DFT results

| crystal | space group | case | functional | remark | result |
|---|---|---|---|---|---|
| HfN<sub>2</sub>Ti<sub>3</sub>Zr<sub>4</sub> | Fmmm, #69 | - | DFT-HSE06 | - | mean density of states in a window of roughly ±0.2 eV centred on E<sub>F</sub> 0.696 states/eV per atom |
| SSb<sub>2</sub>Sc<sub>3</sub> | P-3m1, #164 | - | HISS | - | mean density of states in a window of roughly ±0.2 eV centred on E<sub>F</sub> 0.257 states/eV per atom |
| ruthenium diboride | Pmmn, #59 | [001]–[100] shear strain: +0.75% | mBEEF | - | mean density of states in a window of roughly ±0.2 eV centred on E<sub>F</sub> 0.185 states/eV per atom; E<sub>strained</sub> − E<sub>unstrained</sub> 0.155 meV/atom; shear component of the stress tensor 0.748 GPa |
| AsZr<sub>2</sub> | I4/mmm, #139 | ε_[001] = +2%, uniaxial | DFT (LDA) | - | mean density of states in a window of roughly ±0.2 eV centred on E<sub>F</sub> 0.618 states/eV per atom |
| CuRu<sub>4</sub>Ta<sub>3</sub> | Pmmm, #47 | - | DFT-HSE06 | - | mean density of states in a window of roughly ±0.2 eV centred on E<sub>F</sub> 0.098 states/eV per atom |
| NbS<sub>2</sub>Te<sub>2</sub>Zr | Cm, #8 | - | r2SCAN+D3(BJ) | - | mean density of states in a window of roughly ±0.2 eV centred on E<sub>F</sub> 0.471 states/eV per atom |
| 1T-tantalum diselenide | - | - | rev-vdW-DF2 | - | mean density of states in a window of roughly ±0.2 eV centred on E<sub>F</sub> 0.527 states/eV per atom; average Fermi velocity 5.151 10⁵ m/s |
| Nb<sub>2</sub>ScSi<sub>2</sub> | P4/mbm, #127 | - | DFT-HSE06 | - | mean density of states in a window of roughly ±0.2 eV centred on E<sub>F</sub> 0.281 states/eV per atom |
| NNbSiW | Pmm2, #25 | - | DFT-r2SCAN | - | mean density of states in a window of roughly ±0.2 eV centred on E<sub>F</sub> 0.353 states/eV per atom; average Fermi velocity 5.066 10⁵ m/s; direction-averaged ω<sub>p</sub> 4.619 eV; directionally averaged resistivity–mean free path product 15.08 10⁻¹⁶ Ω m² |
| Ca2Au | I4/mmm | - | SCAN | doubtful | mean density of states in a window of roughly ±0.2 eV centred on E<sub>F</sub> 0.699 states/eV per atom; average Fermi velocity 5.170 10⁵ m/s |
| Pb<sub>3</sub>Pt<sub>2</sub>Se<sub>2</sub>Te<sub>3</sub> | R3m, #160 | - | DFT-r2SCAN | - | mean density of states in a window of roughly ±0.2 eV centred on E<sub>F</sub> 0.339 states/eV per atom |
| AuGa<sub>3</sub>Mg<sub>3</sub>Pd<sub>2</sub> | P-62m, #189 | - | AM05 | - | mean density of states in a window of roughly ±0.2 eV centred on E<sub>F</sub> 0.351 states/eV per atom |
| GePt<sub>2</sub> | I4/mmm, #139 | - | LAK | - | mean density of states in a window of roughly ±0.2 eV centred on E<sub>F</sub> 0.247 states/eV per atom; average Fermi velocity 11.17 10⁵ m/s |
| MoPt<sub>3</sub>Ru<sub>3</sub>Ta | P-6m2, #187 | - | r2SCAN+D3(BJ) | - | mean density of states in a window of roughly ±0.2 eV centred on E<sub>F</sub> 0.557 states/eV per atom |
| RuSn<sub>2</sub> | I4/mcm, #140 | biaxial ε<sub>∥</sub> = -2%, (110) plane | DFT-PBEsol | - | mean density of states in a window of roughly ±0.2 eV centred on E<sub>F</sub> 0.691 states/eV per atom; E<sub>strained</sub> − E<sub>unstrained</sub> 13.40 meV/atom; average in-plane stress (tensile positive) -5.727 GPa |
| C<sub>4</sub>HfNb<sub>2</sub>Ta | Pmmm, #47 | in the TiNb<sub>2</sub>TaC<sub>4</sub> lattice | r2SCAN+D3(BJ)-ATM | - | mean density of states in a window of roughly ±0.2 eV centred on E<sub>F</sub> 0.322 states/eV per atom |
| In<sub>2</sub>Pd | R-3m, #166 | - | DFT-r2SCAN | - | mean density of states in a window of roughly ±0.2 eV centred on E<sub>F</sub> 0.369 states/eV per atom; average Fermi velocity 9.358 10⁵ m/s |
| PdPtTi<sub>2</sub> | Cmmm, #65 | - | DFT-PBEsol | - | mean density of states in a window of roughly ±0.2 eV centred on E<sub>F</sub> 1.067 states/eV per atom; average Fermi velocity 3.789 10⁵ m/s; shear modulus (VRH average) 77.63 GPa; Young's modulus E in the Hill approximation 205.9 GPa; direction-averaged ω<sub>p</sub> 5.868 eV; directionally averaged resistivity–mean free path product 6.536 10⁻¹⁶ Ω m² |
| Ga3AlP2Bi2 | P3m1 | - | WC | - | mean density of states in a window of roughly ±0.2 eV centred on E<sub>F</sub> 0.139 states/eV per atom |
| LaMo2Si2C | P4/mmm | - | DFT-r2SCAN | - | mean density of states in a window of roughly ±0.2 eV centred on E<sub>F</sub> 0.442 states/eV per atom; shear modulus (VRH average) 108.8 GPa; Young's modulus E in the Hill approximation 270.0 GPa; single-crystal elastic constant C11 388.7 GPa; single-crystal elastic constant C12 91.42 GPa; single-crystal elastic constant C13 81.53 GPa |
| In3AlSe6 | R3 | -0.75% biaxial strain in the (0001) plane | DFT (LDA) | - | mean density of states in a window of roughly ±0.2 eV centred on E<sub>F</sub> 0.119 states/eV per atom |
| In<sub>2</sub>Rh<sub>2</sub>Sn | P-3m1, #164 | - | rSCAN | - | mean density of states in a window of roughly ±0.2 eV centred on E<sub>F</sub> 0.412 states/eV per atom |
| Ag<sub>2</sub>Al<sub>2</sub>Mg | C2/m, #12 | at 3 GPa | DFT-PBEsol | - | mean density of states in a window of roughly ±0.2 eV centred on E<sub>F</sub> 0.250 states/eV per atom |
| Hg<sub>2</sub>Zn | P-3m1, #164 | - | WC | - | mean density of states in a window of roughly ±0.2 eV centred on E<sub>F</sub> 0.310 states/eV per atom |